orthorhombic HfNb2Mn in Immm
functional: DFT-PBEsol
remark: without LO-TO splitting
maximum zone-center phonon frequency (no LO-TO splitting): 252 cm^-1

orthorhombic SrClI in Pnma
functional: DFT-HSE06
calculated minimum direct energy gap: 4.800 eV